At the a learned potential, in random cells that it relaxed and DFT didn't level, Hf2Zr2O (P4/mmm, no. 123) (pair: Hf Zr) shows an E_ord (MLIP energies, cells relaxed with the MLIP and not DFT) of 8 meV atom⁻¹.